With r²SCAN, we obtain for MgB4 (Pnma) a density of 2.53 g/cm³, an energy above competing phases of -7 meV/atom and a cohesive energy of 5.47 eV/atom. In the lab, it shows a density of 2.495 g/cm³ (pycnometry). Calculations on trigonal Ti6O (P-31m) (ISPIN = 1) with r²SCAN yield a density of 4.72 g/cm³, a cohesive energy of 5.30 eV/atom and a states at Fermi level of 0.624 per eV per atom. Calculations on triclinic NaGdF4 (P1) with r²SCAN yield a density of 5.67 g/cm³, an energy above competing phases of -33 meV/atom and a cohesive energy of 5.39 eV/atom. Calculations on monoclinic La3Cu2In3 (C2/m) with r2SCAN+rVV10 yield a density of 7.25 g/cm³, an energy above competing phases of 42 meV/atom, a cohesive energy of 4.08 eV/atom and a states at Fermi level of 0.82 per eV per atom. Calculations on cubic Ta3W13 (Pm-3m) with r²SCAN yield a density of 18.79 g/cm³, an energy above competing phases of 6 meV/atom, a cohesive energy of 8.04 eV/atom and a states at Fermi level of 0.33 per eV per atom. With r²SCAN, we obtain for triclinic Hf14ZrVO32 (P1) a density of 9.54 g/cm³, an energy above competing phases of 18 meV/atom and a cohesive energy of 7.67 eV/atom. With r²SCAN, we obtain for monoclinic Zr12V12C17 (C2/m) (ISPIN = 1) a density of 6.11 g/cm³, a cohesive energy of 6.97 eV/atom and a states at Fermi level of 0.385 per eV per atom. With r²SCAN, we obtain for tetragonal ThAsSe (P4/nmm) a density of 8.74 g/cm³, an energy above competing phases of 14 meV/atom, a cohesive energy of 5.41 eV/atom and a states at Fermi level of 0.32 per eV per atom. With optB86b-vdW, we obtain for orthorhombic AgHgBr3 (Cmc21) a density of 6.17 g/cm³ and an energy above competing phases of 25 meV/atom. With r²SCAN, we obtain for rhombohedral Ta2V3Ru (R-3m) a density of 11.37 g/cm³, an energy above competing phases of -37 meV/atom, a cohesive energy of 6.32 eV/atom and a states at Fermi level of 0.68 per eV per atom. With r²SCAN, we obtain for cubic Mg6HfS8 (Fm-3m) a density of 3.40 g/cm³, an energy above competing phases of 10 meV/atom and a cohesive energy of 4.38 eV/atom. Calculations on rhombohedral K2PbBe2F8 (R-3m) with r²SCAN yield a density of 4.38 g/cm³, an energy above competing phases of -11 meV/atom and a cohesive energy of 4.67 eV/atom. Experimentally, it has a density of 4.29 g/cm³ (palmierite type, X-ray diffraction). With r²SCAN, we obtain for rhombohedral Y4Ag3In (R-3m) a density of 6.70 g/cm³, an energy above competing phases of 7 meV/atom, a cohesive energy of 3.84 eV/atom and a states at Fermi level of 0.72 per eV per atom. With r2SCAN+rVV10, we obtain for orthorhombic Zr3Bi2Te (Cmcm) a density of 9.27 g/cm³, an energy above competing phases of 1 meV/atom, a cohesive energy of 4.95 eV/atom and a states at Fermi level of 0.16 per eV per atom. Calculations on orthorhombic CoTe2 (Pnnm) with r2SCAN+rVV10 yield a density of 7.90 g/cm³, a cohesive energy of 3.53 eV/atom and a states at Fermi level of 0.256 per eV per atom. Measurements on it find a density of 8 g/cm³ (marcasite, from X-ray cell) and a cohesive energy of 3.1 eV per atom (marcasite, atomization enthalpy at 298 K, emf cell). Calculations on tetragonal LiCu3 (I4/mmm) with PBEsol yield a density of 7.19 g/cm³, an energy above competing phases of 10 meV/atom and a states at Fermi level of 0.30 per eV per atom.